Calculated properties

Q: What does r2SCAN give for Cd2ZnS3 (Cm, monoclinic)?
A: The median energy of optical excitations is 6.359 eV.

Task: estimate the PBEsol result for Sc2RuCo (Fm-3m, cubic).
Answer: V/N 15.2 Å3/atom

Task: estimate the HSE06 result for Ta substituting for Zr (site 3 of 3) in Hf3Zr5N8 (R-3m) (1 in 10).
Answer: density of states N(E) averaged over approximately EF ± 0.4 eV 0.261 states/eV per atom

Task: estimate the r²SCAN+D3(BJ) result for a neutral H interstitial defect in Ta2V2CN3 (P3m1, trigonal) (32-atom cell, from the pure elements).
Answer: formation energy -0.38 eV

Task: estimate the Stillinger-Weber (force field) result for CdZn3S3Se (Cm) (remark: without LO-TO splitting).
Answer: ω_max(Γ) 449 cm-1

Task: estimate the r²SCAN-L result for substitutional Ag on the Ni site (site 1 of 2) in Hf2TiPd2Ni2Sb4 (P1, triclinic) (1 in 6).
Answer: density of states N(E) averaged over approximately EF ± 0.4 eV 0.414 states/eV per atom

In experiments on Fe (Im-3m), the Young's modulus is 211.4 GPa (293 K, soft) and the Poisson's ratio is 0.293 (293 K). In experiments on Fe (α, Im-3m), the shear modulus is 80 GPa (298 K).
Q: What does EAM (force field) give for Fe (Fm-3m, cubic)?
A: The G_Hill is 12.35 GPa, the VRH-averaged elastic modulus E is 34.32 GPa, the elastic tensor component C11 is 68.81 GPa, the elastic tensor component C12 is 43.04 GPa, the elastic tensor component C44 is 12.01 GPa and the Poisson's ratio νH in the Hill approximation is 0.389.

Q: What does r2SCAN give for a neutral Nb-on-Mo antisite defect in Ta6NbMo (Cmmm, orthorhombic) (32-atom cell)?
A: The density of states N(E) averaged over approximately EF ± 0.4 eV is 1.216 states/eV per atom.